First-principles data

TiFe intermetallic [Pm-3m], partner: sapphire(0001) by r2SCAN => work of adhesion on sapphire(0001) (r2SCAN) 2.65 J/m²
B2 ZrOs, partner: sapphire(0001) by r2SCAN => work of adhesion on sapphire(0001) (r2SCAN) 3.07 J/m²